DFT results

formula  space group  case  functional  remark  result
Al2Ir3RhW2  I4mm, no. 107  -  r2SCAN meta-GGA  -  polycrystalline transverse sound velocity 3.304 km/s; Debye temperature from elastic constants 452.2 K
NTaTi  P3m1, no. 156  -  HSE06 hybrid DFT  doubtful: it includes the strain energy of another functional's geometry  E_form -1.26 eV atom⁻¹
FeCo4  P-3m1  -  PBEsol+DMFT  -  largest paramagnetic-state d-shell local moment at long times 1.638 Bohr magnetons; highest instantaneous on-site magnetic moment of the d electrons 2.335 Bohr magnetons
AuNiSn4  P4/mmm, no. 123  -  HSE06 hybrid DFT  doubtful: it includes the strain energy of another functional's geometry  E_form -0.09 eV atom⁻¹
MoP2Pd  P6_3/mmc, no. 194  neutral phosphorus antisite on the palladium site, supercell of 32 atoms  DFT (PBEsol)  -  DOS near E_F (about ±0.4 eV) 0.395 states/eV per atom
YPd2Si  P63/mmc  (11-20) surface, 10.6 Å film  r2SCAN+D3(BJ)-ATM  -  γ_surf 1.66 J m⁻²
Co5Ir2Ru3  P3m1, no. 156  substitutional iron impurity at the cobalt site (site 1 of 5), dopant: Fe, 6.67%  DFT (PBEsol)  -  DOS near E_F (about ±0.4 eV) 1.086 states/eV per atom; DOS spin polarization near E_F -12.89 %; maximum spin magnetic moment on a single atom 2.622 Bohr magnetons
Cu7Zn2  P-62m, no. 189  neutral copper-site vacancy (12-fold site), Zn-rich case, periodic cell with 27 atoms  DFT-LDA  doubtful: it includes the strain energy of another functional's geometry  ΔE_f 1.01 eV
TaNbFe2B2  Amm2  neutral B vacancy (site 1 of 2), 30-atom cell, from the pure elements  DFT (PBEsol)  -  ΔE_f 2.86 eV
Hf2Zr2S7Se  Cm  sheet, 1 layer  HSE12  doubtful: the k-mesh, or the interpolation on it, may be too coarse  calculated minimum direct band gap 2.218 eV
AlGaInP3  Cc, no. 9  (0 1 0) face, 17.8 Å slab  DFT-LDA  -  IP 5.48 eV
Fe12Zr  Immm, no. 71  neutral iron-site vacancy (site 3 of 3), supercell of 26 atoms  DFT (PBEsol)  doubtful: it relaxed to a cell whose proportions differ from the given one's by over 8%  DOS near E_F (about ±0.4 eV) 1.302 states/eV per atom; DOS spin polarization near E_F 9.81 %; net spin magnetic moment per cell 40.21 Bohr magnetons; maximum spin magnetic moment on a single atom 2.391 Bohr magnetons
Co3Rh2Ru2  R3m, no. 160  -  DFT (PBEsol)  -  cell volume per atom 12.4 Å3/atom
Rh3Zn2Zr  P-3m1, no. 164  substitutional hafnium impurity at the zirconium site, 1 of 6 replaced  HSE06 hybrid DFT  doubtful: it includes the strain energy of another functional's geometry  ΔE_sub -0.19 eV
Ga2S3  I41md  Al substituting for Ga, 1 in 16  r2SCAN meta-GGA  -  a 6.776 Å; length of lattice vector c 10.64 Å; ⟨d⟩ from the doped site to its 4 NNs 2.273 Å; relative change in volume per atom -0.104 %
Ag4Ge3SnSr2  P-4m2, no. 115  -  optPBE-vdW  -  DOS near E_F (about ±0.4 eV) 0.425 states/eV per atom